First-principles data

| formula | symmetry | functional | remark | B/G | speed of longitudinal sound waves [km/s] | transverse wave speed c<sub>T</sub> [km/s] | average speed of sound [km/s] | T<sub>D</sub> [K] | amorphous limit of the lattice thermal conductivity [W m⁻¹ K⁻¹] |
|---|---|---|---|---|---|---|---|---|---|
| Sn<sub>3</sub>AgTe<sub>4</sub> | I4/mmm | r2SCAN+rVV10 | metallic, and in good metals electrons carry most of the heat | 2.29 | 3.45 | 1.82 | 2.03 | 196 | 0.41 |
| MgLa<sub>6</sub>Ge<sub>2</sub>S<sub>14</sub> | P3 | r²SCAN | - | 1.92 | 4.97 | 2.75 | 3.07 | 317 | 0.70 |